| crystal | symmetry | theory | result |
|---|---|---|---|
| C<sub>8</sub>H<sub>14</sub>AgNO<sub>5</sub>S | P-1, #2 | r2SCAN+rVV10 | effective mass of electrons at an angle of 18° to [111] 4.6 mₑ; effective mass of electrons at an angle of 15° to [10−1] 7.6 mₑ; m<sub>e</sub>* at 24° from the (010) plane normal 16 mₑ |
| Ba1 F6 Na1 V1 | P312, #149 | r2SCAN+U | electron effective mass along c 39 mₑ |
| BaAl2SnS6 | C2/c | r2SCAN+rVV10 | m<sub>e</sub>* (13° from [100]) 0.27 mₑ; conduction-band effective mass normal to that direction 0.52 mₑ |
| Na1 O10 Te4 Y1 | P4<sub>2</sub>/nbc, #133 | DFT-r2SCAN | effective mass of electrons in the (001) plane 1.3 mₑ; electron effective mass along c 0.27 mₑ |
| Ca2 Na3 S6 U1 | C2/m, #12 | DFT-r2SCAN | conduction-band effective mass along b 4.9 mₑ; electron effective mass along a 7.2 mₑ |
| Rb3Tl3MgCl8 | R-3m | r2SCAN+rVV10 | effective mass of electrons in the (001) plane 1.6 mₑ; electron effective mass along c 1.1 mₑ |
| Ba2 F2 Se1 | Fddd, #70 | r2SCAN+rVV10 | conduction-band effective mass along b 0.61 mₑ; electron effective mass along a 0.78 mₑ; electron effective mass along c 1.4 mₑ |
| LaCeO2Te | I4mm | DFT-r2SCAN | effective mass of electrons in the (001) plane 1.5 mₑ; electron effective mass along c 6.5 mₑ |